Calculated properties

Within r2SCAN molecular dynamics, one impact of a neutral 15 eV Ar atom on fluorinated monoclinic HfO2(-111), with 18.3 F per nm² (incident along the normal, on a line that passes 1.14 Å from F 1.0 Å above the top and 1.30 Å from Hf 0.5 Å below the top, slab at 0 K) (remark: one trajectory, not a mean) is found to have a greatest depth of the Ar (below the host's highest atom, negative above it) of -0.88 Å, a closest approach of the projectile to any F atom of 1.84 Å, a closest approach of the projectile to any Hf atom of 2.18 Å and a closest approach of the projectile to any O atom of 2.13 Å.
One impact of a neutral 15 eV Ar atom on clean (100) surface of silicon with buckled dimers in a p(2×2) arrangement (perpendicular incidence, nominal impact point 0.1 Å from the topmost Si, incidence axis 0.10 Å from Si in the top layer and 1.82 Å from Si 1.4 Å below that layer, T<sub>s</sub> = 0 K) was studied in r2SCAN molecular dynamics (remark: one trajectory, not a mean), where its greatest depth of the Ar (below the host's highest atom, negative above it) equals -0.37 Å, its closest approach of the projectile to any Si atom equals 1.69 Å and its greatest recoil energy of any of the slab's Si atoms equals 10.10 eV.
One impact of a neutral 48 eV Ar atom on graphite(0001) (incident along the normal, on a line that passes 0.70 Å from C at the top and 0.72 Å from C at the top, slab at 0 K) was studied in PBEsol molecular dynamics (remark: not checked against measurements; one trajectory, not a mean), where its greatest depth of the Ar (below the host's highest atom, negative above it) equals 1.06 Å and its greatest recoil energy of any of the slab's atoms equals 8.41 eV.
Within r2SCAN molecular dynamics, one impact of a neutral 35 eV Ar atom on bare W(110) (incident along the normal, aimed at a point 0.1 Å from the highest W atom, on a line that passes 0.10 Å from W at the top and 1.48 Å from W 2.1 Å below the top, slab at 0 K) (remark: one trajectory, not a mean) is found to have a greatest depth of the Ar (below the host's highest atom, negative above it) of -1.36 Å, a closest approach of the projectile to any W atom of 1.43 Å and a greatest recoil energy of any of the slab's W atoms of 16.54 eV.
Within r2SCAN molecular dynamics, one impact of a neutral 15 eV Ar atom on clean (111)-oriented copper surface (incident along the normal, on a line that passes 0.71 Å from Cu at the top and 1.90 Å from Cu at the top, slab at 0 K) (remark: one trajectory, not a mean) is found to have a greatest depth of the Ar (below the host's highest atom, negative above it) of -1.10 Å, a closest approach of the projectile to any Cu atom of 1.56 Å and a greatest recoil energy of any of the slab's Cu atoms of 7.24 eV.
One impact of a neutral 25 eV Ar atom on monolayer of MoS2 (incident along the normal, on a line that passes 0.98 Å from S at the top and 1.12 Å from Mo 1.6 Å below the top, slab at 0 K) was studied in r2SCAN molecular dynamics (remark: one trajectory, not a mean), where its greatest depth of the Ar (below the host's highest atom, negative above it) equals -0.25 Å, its closest approach of the projectile to any Mo atom equals 2.22 Å, its closest approach of the projectile to any S atom equals 1.73 Å, its greatest recoil energy of any of the slab's S atoms equals 5.13 eV and its greatest recoil energy of any of the slab's Mo atoms equals 4.57 eV.
One impact of a neutral 15 eV Ar atom on non-crystalline SiO<sub>2</sub> having 1.4 free OH groups per nm² of surface (incident along the normal, aimed at a point 0.1 Å from the middle of the widest gap between the top atoms, on a line that passes 0.78 Å from O 3.4 Å below the top and 1.48 Å from Si 3.7 Å below the top, slab at 0 K) was studied in PBEsol molecular dynamics (remark: not checked against measurements; one trajectory, not a mean; a learned potential made the glass), where its greatest depth of the Ar (below the host's highest atom, negative above it) equals 2.73 Å and its greatest recoil energy of any of the slab's atoms equals 4.71 eV.
Within r2SCAN molecular dynamics, one impact of a neutral 15 eV Ar atom on clean (110)-oriented molybdenum surface (incident along the normal, aimed at a point 0.1 Å from the middle of the widest gap between the top atoms, on a line that passes 1.56 Å from Mo at the top and 1.72 Å from Mo at the top, slab at 0 K) (remark: one trajectory, not a mean) is found to have a greatest depth of the Ar (below the host's highest atom, negative above it) of -0.66 Å, a closest approach of the projectile to any Mo atom of 1.90 Å and a greatest recoil energy of any of the slab's Mo atoms of 2.72 eV.
One impact of a neutral 25 eV Ar atom on clean (100) surface of germanium with buckled dimers in a p(2×2) arrangement (incident along the normal, on a line that passes 0.78 Å from Ge 3.0 Å below the top and 1.28 Å from Ge 4.4 Å below the top, slab at 0 K) was studied in r2SCAN molecular dynamics (remark: one trajectory, not a mean), where its greatest depth of the Ar (below the host's highest atom, negative above it) equals 2.18 Å, its closest approach of the projectile to any Ge atom equals 1.67 Å and its greatest recoil energy of any of the slab's Ge atoms equals 6.11 eV.